the reaction Ru(dmbd)* → Ru(CH3C(CH)C(CH2)CH3)* + H* on Ru/Si-terminated CsCl-type RuSi(110) precovered with 14.4 Si per nm² (0.97 nm² cell, dmbd: 2,3-dimethylbutadiene) was studied in harmonic transition-state theory on r²SCAN+rVV10//rev-vdW-DF2 (remark: the same calculation in rev-vdW-DF2 missed its lab check on clean surfaces' barriers; the barrier may be too high, as the path starts above the reactants' lowest state; the surface itself rearranges; the layer rearranges into a higher form than its reference, and a lower one may exist; the barrier may be too low, as DFT didn't follow the whole path), where its log10 of the forward rate constant in s⁻¹ (200 °C) equals -6.6, its log10 of the forward rate constant in s⁻¹ (300 °C) equals -3.2 and its log10 of the forward rate constant in s⁻¹ (400 °C) equals -0.9.

Within harmonic transition-state theory on rev-vdW-DF2, the surface reaction SiH$_{4}$(ads) + F(ads) → SiH$_{3}$(ads) + HF(ads) on Ru(0001) bearing 11.8 preadsorbed F per nm² (1.02 nm² surface supercell) (remark: this method missed its lab check on clean surfaces' barriers; an adsorbed state may be short-lived; the barrier may be too high, as the path starts above the reactants' lowest state; only an estimate, as no saddle converged) is found to have a log10 of the backward rate constant in s⁻¹ (300 °C, per site at unit coverages) of -9.3.

Within r²SCAN, an In atom (bonded to 6 O; 3.81 Å from the defect) at an O vacancy (charge 0; the missing O was bonded to 2 In and 1 Ga; nearest metals In at 1.7 Å, In at 1.9 Å, Ga at 2.6 Å, Ga at 3.1 Å and Ga at 3.4 Å) in non-crystalline In–Ga–Zn oxide with [In]:[Ga]:[Zn] = 3:2:1 (remark: not checked against measurements; a learned potential made the glass; with the core hole its sign may differ) is found to have an initial-state In 1s binding-energy shift (relative to its element's mean in the defect-free film) of 0.03 eV and an initial-state In 1s binding-energy shift (relative to the same atom without the defect) of -0.02 eV.

Within ωB97M-V//r²SCAN+rVV10, the reaction O-H* + O-Ga(OH)2* → (O)2Ga(OH)* + H2O (condensation; following O-H* + GaMe3 → O-GaMe2* + CH4 and then O-GaMe2* + H2O → O-GaMe(OH)* + CH4 and then O-GaMe(OH)* + H2O → O-Ga(OH)2* + CH4; the grafted Ga is bonded to one O and one OH of the surface) on hydroxylated β-Ga$_{2}$O$_{3}$(010) surface (5.8 terminal OH nm⁻², 5.8 bridging OH nm⁻²) (surface cell area 1.37 nm²) (remark: not checked against measurements; a higher saddle may lie on the way; may be largely strain; the path ends above the lowest product, and the step's own rise may be far lower) is found to have an overall barrier (largest rise from any state to a later one, desorption included) of 1.75 eV.

An O atom (neighbours Zn at 2.03 Å (which has 5 O), In at 2.15 Å (5 O), In at 2.16 Å (6 O), In at 2.21 Å (5 O)) in non-crystalline In–Ga–Zn oxide with [In]:[Ga]:[Zn] = 5:1:6 (quenched sample no. 5, free of defects) was studied in r²SCAN (remark: not checked against measurements; a learned potential made the glass), where its initial-state O 1s binding-energy shift (relative to its element's mean in the defect-free film) equals 0.19 eV.

Sn on Ga's site near the interface of amorphous HfO2 on amorphous InGaZnO4 (6.2 Å into the amorphous InGaZnO4 from interface 1, at a site bonded to 4 O) was studied in HSE06 (remark: one site in one model), where its net spin moment (charge state +1) equals 0.00 μB, its length of the Sn atom's shortest bond, to O (charge state +1) equals 1.934 Å and its intrinsic atomic orbital (IAO) charge of the Sn atom (charge state +1) equals 1.75 e.

Within r²SCAN+rVV10 on r²SCAN geometries, interstitially incorporated Al in amorphous Ta$_{2}$O$_{5}$ (in charge state +3, mean value across supercells) (remark: not checked against measurements; a learned potential made the glass) is found to have a barrier to migrate 10 Å from its lowest site of 2.49 eV.

Within r²SCAN-D4//ωB97X-D3(BJ), the gas-phase dissociation W(O)Et4 → W(O)Et3 + C2H5 (remark: not checked against measurements) is found to have a bond dissociation energy at 0 K of 1.71 eV.

Within B3LYP-D4/C-PCM, the second transition state in the aqueous cleavage of the B-O bond of B(OH)2-OSi(OH)3 (a cluster model of borosilicate glass) by water (4 further explicit waters, in pure water, associative path; at this point: H transfer) is found to have a B-O distance (bond to the leaving group) of 1.468 Å and a magnitude of the imaginary frequency of 546 cm-1.

Within PBEsol on HSE06 geometries, bromine substituting for oxygen in m-HfO$_{2}$ (charge 0, spin 1/2, on the O site with 3 Hf at a mean 2.08 Å, about C1 symmetry, nucleus: Hf with 7 O at 2.05 to 2.26 Å, 5.48 Å from the atom with the most spin) is found to have a net spin on the atom (in its Voronoi cell) of 0.007 electrons.

substitutional Zn on an Hf site near the amorphous HfO$_{2}$/amorphous In$_{3}$GaZn$_{2}$O$_{8}$ interface (8-coordinated site (all O) in amorphous HfO$_{2}$, 0.9 Å away from interface 2) was studied in TASK (remark: one site in one model; a metastable level in HSE06; the glass itself may hold the carrier; includes a wider rearrangement of the stack; involves a charge at which the stack's own anions bond to each other; the same calculation in HSE06 missed its lab check), where its transition level above valence band of amorphous In3GaZn2O8 (+1/0) equals 0.11 eV and its transition level above valence band of amorphous In3GaZn2O8 (0/-1) equals 0.70 eV.

Within r²SCAN, AlN (wurtzite), In content 4.17% and Lu content 4.17% of cation sites (stress-free, single Al$_{44}$In$_{2}$Lu$_{2}$N$_{48}$ special quasirandom structure, lowest-barrier path found without constraints for polarization reversal in 48 formula units) (remark: not checked against measurements) is found to have a switching barrier of 81.8 meV per formula unit.

The reaction Cl(g) → Cl(surface) on pristine p(2×2)-reconstructed Si$_{0.5}$Ge$_{0.5}$(100) slab with tilted dimers after Cl adsorption at 3.3 per nm² (surface unit cell of 1.23 nm²) was studied in HSE06//r²SCAN+rVV10 (remark: r2SCAN+rVV10 missed its lab check on metals; one random arrangement of the alloy), where its mean reaction energy (from zero up to this coverage) equals -3.75 eV.

interstitial F in a non-crystalline In-Ga-Zn mixed oxide (In:Ga:Zn = 1:3:2 by moles of metal) (mean over 5 sites with 1 Ga + 1 Zn around the defect's anion) was studied in HSE06 (remark: a learned potential made the glass; not checked against measurements; a lower hop is often missed; one hop doesn't show how mobile it is), where its lowest single-hop barrier (charge -1, F moves to another place) equals 1.26 eV.

Within r²SCAN, phosphorus substituting for nitrogen neighboring lithium substituting for gallium in wurtzite GaN (P6$_{3}$mc) (q = -2) (remark: such values missed their lab check, which had only other elements) is found to have an initial-state Ga 2p binding-energy shift from the perfect crystal (mean over 3 atoms 2.9 Å from the defect's centre) of -0.78 eV, an initial-state Ga 2p binding-energy shift from the perfect crystal (mean over 5 atoms 3.2 Å from the defect's centre) of -0.94 eV and an initial-state Ga 2p binding-energy shift from the perfect crystal (mean over 3 atoms 3.7 Å from the defect's centre) of -0.94 eV.

Tantalum in an interstitial position in cubic GaAl$_{3}$P$_{4}$ (P$\bar{4}$3m) (ordered phase of the alloy) was studied in r²SCAN with HSE06 band edges (remark: a lower state may be missing; spin-orbit coupling matters here, and is left out; less sure for a partly filled d or f shell), where its transition level above valence band (+2/+1) equals 1.05 eV, its transition level below conduction band (+2/+1) equals 1.25 eV, its transition level above valence band (+1/0) equals 1.77 eV and its transition level below conduction band (+1/0) equals 0.53 eV.